Simulation summary

## alpha-quartz SiO2, pair made of substitutional Hf on the Si site and substitutional P on the Si site (HfSi–PSi), energetically preferred configuration in each charge state
HSE06 results
remark: not checked against measurements
relaxation volume in charge state +1 with the Fermi level at the valence band maximum: 12.8 Å³
relaxation volume ΔV_rel of the +1 charge state, Fermi energy at the conduction band edge: 29.6 Å³
dE_f/dε_∥ ((001) biaxial strain, tension positive, charge state +1, E_F = E_VBM): -44 meV/%
strain derivative of the defect formation energy for uniaxial stress along [100] (tensile strain positive), charge state +1, E_F at the VBM, minimum over defect orientations: -55 meV/%
formation energy change per unit tensile strain under [100] uniaxial stress, highest value over orientations, q = +1, E_F at the valence band maximum: 43 meV/%

## TaSi2 [P6222, No. 180], C_i diffusion, at the highest-energy transition state for diffusion along [001], C coordinated by 1 Si and 1 Ta
r2SCAN results
remark: rough, from a coarse k-mesh
relaxation volume: 9.7 Å³

## monoclinic ZrO2 [P21/c, No. 14], pair made of substitutional La on the Zr site and F in an interstitial position (La_Zr–F_i), energetically preferred configuration in each charge state
r2SCAN results
remark: not checked against measurements
relaxation volume in charge state -2 with the Fermi level at the valence band maximum: 18.5 Å³
relaxation volume ΔV_rel of the -2 charge state, Fermi energy at the conduction band edge: 18.2 Å³
dE_f/dε_∥ ((001) biaxial strain, tension positive, charge state -2, E_F = E_VBM): -225 meV/%
linear coefficient of E_f(ε) for uniaxial stress in the [100] direction, ε > 0 in tension, charge state -2, ε_F at the VBM: -123 meV/%

## zircon-type HfSiO4, pair made of substitutional La on the Hf site and substitutional Ti on the Hf site (LaHf–TiHf), energetically preferred configuration in each charge state
HSEsol results
remark: not checked against measurements
relaxation volume in charge state -1 with the Fermi level at the valence band maximum: 10.9 Å³
relaxation volume ΔV_rel of the -1 charge state, Fermi energy at the conduction band edge: 7.3 Å³
dE_f/dε_∥ ((001) biaxial strain, tension positive, charge state -1, E_F = E_VBM): -199 meV/%
strain derivative of the defect formation energy for uniaxial stress along [100] (tensile strain positive), charge state -1, E_F at the VBM, minimum over defect orientations: -95 meV/%
formation energy change per unit tensile strain under [100] uniaxial stress, highest value over orientations, q = -1, E_F at the valence band maximum: -92 meV/%

## cassiterite (SnO2), substitutional Hg on the Sn site (HgSn), energetically preferred configuration in each charge state
HSE06 results
remark: not checked against measurements
relaxation volume in charge state -1 with the Fermi level at the valence band maximum: 7.6 Å³
relaxation volume ΔV_rel of the -1 charge state, Fermi energy at the conduction band edge: -1.2 Å³

## 4H-SiC [P63mc], interstitial C next to interstitial F, in its lowest form at each charge
r2SCAN results
remark: not checked against measurements
relaxation volume in charge state -3 with the Fermi level at the valence band maximum: 20.7 Å³
relaxation volume ΔV_rel of the -3 charge state, Fermi energy at the conduction band edge: 19.6 Å³
dE_f/dε_∥ ((001) biaxial strain, tension positive, charge state -3, E_F = E_VBM): -490 meV/%
strain derivative of the defect formation energy for uniaxial stress along [100] (tensile strain positive), charge state -3, E_F at the VBM, minimum over defect orientations: -279 meV/%
formation energy change per unit tensile strain under [100] uniaxial stress, highest value over orientations, q = -3, E_F at the valence band maximum: -30 meV/%

## ordered Hf0.5Zr0.5O2 [Pc, No. 7], pair made of substitutional C on the O site and substitutional Y on the Zr site (CO–YZr), ordered alloy, ground-state structure in each charge state
DD-r²SCAN results
remark: not checked against measurements
relaxation volume in charge state +1 with the Fermi level at the valence band maximum: 9.6 Å³
relaxation volume ΔV_rel of the +1 charge state, Fermi energy at the conduction band edge: 11.8 Å³
dE_f/dε_∥ ((001) biaxial strain, tension positive, charge state +1, E_F = E_VBM): -214 meV/%
linear coefficient of E_f(ε) for uniaxial stress in the [100] direction, ε > 0 in tension, charge state +1, ε_F at the VBM: 0 meV/%

## bixbyite In2O3 [Ia-3], Zn on In's site next to Zr on In's site, in its lowest form at each charge
DD-r²SCAN results
remark: not checked against measurements
relaxation volume of the defect with charge 0: -4.3 Å³
lowest (most negative or least positive) strain derivative of the formation energy among defect orientations, (001) biaxial tension, q = 0: 42 meV/%
biaxial strain coefficient of the defect formation energy ((001) plane, tensile positive), highest value over all orientations, charge state 0: 60 meV/%
dE_f/dε for uniaxial stress ∥ [110] (ε > 0 in tension, q = 0, min. over orientations): 12 meV/%
strain derivative of the defect formation energy for uniaxial stress along [110] (tensile strain positive), charge state 0, maximum over defect orientations: 29 meV/%

## monoclinic HfO2, pair made of substitutional S on the O site and substitutional S on the O site (SO–SO), energetically preferred configuration in each charge state
r2SCAN results
remark: not checked against measurements
relaxation volume in charge state +2 with the Fermi level at the valence band maximum: 7.2 Å³
relaxation volume ΔV_rel of the +2 charge state, Fermi energy at the conduction band edge: 8.9 Å³
dE_f/dε_∥ ((001) biaxial strain, tension positive, charge state +2, E_F = E_VBM): -394 meV/%
linear coefficient of E_f(ε) for uniaxial stress in the [100] direction, ε > 0 in tension, charge state +2, ε_F at the VBM: -1 meV/%

## ZrAl3 [I4/mmm, No. 139], pair made of O in an interstitial position and an Al vacancy (O_i–V_Al), Al(4e) vacancy, Strukturbericht D0_23
r2SCAN results
relaxation volume in a 200-site supercell: 7.2 Å³
d_min(defect–Al): 1.78 Å
offset of the O atom from the centre of the vacant lattice site: 1.98 Å
Q_Bader(O), defect atom: -1.69 e

## rhombohedral LaAlO3 [R-3c], F on O's site next to a vacancy of La, in its lowest form at each charge
DD-r²SCAN results
remark: rough, as the host's stress is far from linear; not checked against measurements
relaxation volume in charge state -1 with the Fermi level at the valence band maximum: -0.1 Å³
relaxation volume ΔV_rel of the -1 charge state, Fermi energy at the conduction band edge: 1.2 Å³

## diamond cubic Si [Fd-3m], Al on Si's site next to Au on Si's site, in its lowest form at each charge
HSE06 results
relaxation volume in charge state -1 with the Fermi level at the valence band maximum: 7.1 Å³
relaxation volume ΔV_rel of the -1 charge state, Fermi energy at the conduction band edge: 9.9 Å³
(dE_f/dε_∥)_min over orientations, (001) biaxial strain, tension positive, q = -1, E_F = E_VBM: -97 meV/%
(dE_f/dε_∥)_max over orientations, (001) biaxial strain, tension positive, q = -1, E_F = E_VBM: -33 meV/%
strain derivative of the defect formation energy for uniaxial stress along [110] (tensile strain positive), charge state -1, E_F at the VBM, minimum over defect orientations: -124 meV/%
formation energy change per unit tensile strain under [110] uniaxial stress, highest value over orientations, q = -1, E_F at the valence band maximum: 33 meV/%

## BN [F-43m], C on N's site next to C on N's site, in its lowest form at each charge
r2SCAN results
remark: not checked against measurements
relaxation volume in charge state -1 with the Fermi level at the valence band maximum: 3.9 Å³
relaxation volume ΔV_rel of the -1 charge state, Fermi energy at the conduction band edge: 3.4 Å³
(dE_f/dε_∥)_min over orientations, (001) biaxial strain, tension positive, q = -1, E_F = E_VBM: -187 meV/%
(dE_f/dε_∥)_max over orientations, (001) biaxial strain, tension positive, q = -1, E_F = E_VBM: -81 meV/%
strain derivative of the defect formation energy for uniaxial stress along [110] (tensile strain positive), charge state -1, E_F at the VBM, minimum over defect orientations: -94 meV/%
formation energy change per unit tensile strain under [110] uniaxial stress, highest value over orientations, q = -1, E_F at the valence band maximum: 6 meV/%

## alpha-CaF2, pair made of substitutional O on the F site and substitutional Y on the Ca site (OF–YCa), energetically preferred configuration in each charge state
r2SCAN results
remark: not checked against measurements
relaxation volume in charge state +1 with the Fermi level at the valence band maximum: 2.4 Å³
relaxation volume ΔV_rel of the +1 charge state, Fermi energy at the conduction band edge: 13.2 Å³

## wurtzite BeO [P63mc, No. 186], pair made of substitutional Ti on the Be site and a Be vacancy (TiBe–VBe), in the most stable geometry along its diffusion pathway
HSE06 results
remark: a rival form or path lies close; not checked against measurements
relaxation volume of the defect with charge 0: 8.5 Å³

## alpha-Al2O3 [R-3c], Hf on Al's site next to Mg on Al's site, in its lowest form at each charge
DD-r²SCAN results
remark: not checked against measurements
relaxation volume of the defect with charge 0: 14.0 Å³
formation energy sensitivity to equibiaxial tensile strain in the (001) plane for the defect with charge 0, ∂E_form/∂ε: -404 meV/%
dE_f/dε for uniaxial stress ∥ [100] (ε > 0 in tension, q = 0, min. over orientations): -152 meV/%
strain derivative of the defect formation energy for uniaxial stress along [100] (tensile strain positive), charge state 0, maximum over defect orientations: -134 meV/%